r²SCAN gives HfNiBi [F-43m, no. 216] (nonmagnetic calculation) a ΔHf of -0.23 eV atom⁻¹.

r²SCAN gives BaThO3 [Pnma, no. 62] a ΔHf of -3.63 eV atom⁻¹.

r²SCAN predicts that V2Ru3Si [Cmmm, no. 65] has a ΔHf of -0.52 eV atom⁻¹.

r²SCAN gives Hf4NbN4 [I4/m, no. 87] a ΔHf of -1.66 eV atom⁻¹.

r²SCANh predicts that Y7V8SbO32 [I-4, no. 82] has a ΔHf of -3.12 eV atom⁻¹.

r²SCAN+rVV10 predicts that PrAuGa3 [I4mm, no. 107] has a ΔHf of -0.70 eV atom⁻¹.

r²SCAN gives Rb2Zn3GeAs4 [C222, no. 21] a ΔHf of -0.41 eV atom⁻¹.

r²SCAN+U gives Na8Li9Fe4O16 [P1] a ΔHf of -1.75 eV atom⁻¹.